reaction Ru(CH3)* + O* → Ru(CH2)* + OH* on the Ru(0001) surface / optB88-vdW//rev-vdW-DF2 (remark: the same calculation in rev-vdW-DF2 missed its lab check) / E_TS − E_IS, with the reactants adsorbed separately as the initial state: 1.52 eV
reaction Mo(PhEt)2* + O* → Mo(cyclo[C(CHCH3)CHCHCHCHCH])(PhEt)* + OH* on Mo(110) precovered with 4.6 O per nm², 1.75 nm² cell, PhEt: ethylbenzene / r2SCAN+rVV10//rev-vdW-DF2 (remark: the same calculation in rev-vdW-DF2 missed its lab check on clean surfaces' barriers) / E_TS − E_IS, with the reactants adsorbed separately as the initial state: 1.65 eV